tetra-auricupride (CuAu), relaxed using the r2SCAN functional | LAK (remark: the lattice has imaginary phonons at 295 K in one or more functionals) | (ρ₀λ)_a, constant mean free path 7.40 ×10⁻¹⁶ Ω m² | ρλ along the c axis at constant λ 8.96 ×10⁻¹⁶ Ω m² | resistivity scaling figure of merit ρλ (constant-λ approximation, from orientation-averaged σ) 7.86 ×10⁻¹⁶ Ω m²